Simulation summary

formula	symmetry	method	remark	result
Fe₂NiNa₂O₅	P2₁/m	r²SCAN+U	the magnetic order is undecided	largest local moment 4.02 μB; volume magnetization μ0M 0.23 T; energy gain of the FM state over the most stable alternative spin configuration -42 meV per magnetic atom
Ba3AgZnP3	P21/m	HSE06 hybrid DFT	-	calculated minimum direct band gap 1.51 eV
PaLaBa₂O₆	Fm-3m	HSE06 hybrid DFT	-	net spin moment 0.00 μB per atom
Hg₃MgSe₄	I-42m	r²SCAN+rVV10	-	V/N 28.2 Å3/atom
Pd₄CoSr	Cmmm	r2SCAN meta-GGA	the magnetic order is undecided	net spin moment 0.48 μB per atom
Nb₂K₂O₅F	P4/mmm	r2SCAN meta-GGA	-	V/N 13.1 Å3/atom
FeNiLiF₆	C2/m	DFT (PBE)	-	largest local moment 3.80 μB; volume magnetization μ0M 0.34 T; energy gain of the FM state over the most stable alternative spin configuration -47 meV per magnetic atom
Cs₅SeI₃	P6₃/mcm	r²SCAN+rVV10	-	E_f -1.55 eV atom⁻¹
PtNa₂H₃	P4/mmm	HSE06 hybrid DFT	-	net spin moment 0.00 μB per atom
RbAu2SbP2	C2/c	r²SCAN+rVV10	-	V/N 24.7 Å3/atom
BeCu₂GeSe₄	I-42m	r2SCAN meta-GGA	-	V/N 20.3 Å3/atom
Ru₂Hf₃Si₃	Cmcm	DFT (PBE)	-	crystallographic density Dx 10.35 g/cm3; energy relative to the most stable decomposition products 55 meV per atom; cohesive energy 6.65 eV atom⁻¹; total density of states (TDOS) at EF 0.70 per eV per atom